| crystal | symmetry | case | method | result |
|---|---|---|---|---|
| cubic Hf3N4 | I-43d | Lu substituting for Hf, 1 in 24 | r2SCAN | lattice constant a 6.716 Å; mean distance from the doped site to its 8 nearest neighbours 2.386 Å; change in volume per atom 0.417 % |
| In7Sn3 | P63mc | - | PBEsol | lattice constant a 10.25 Å; lattice constant c 5.875 Å |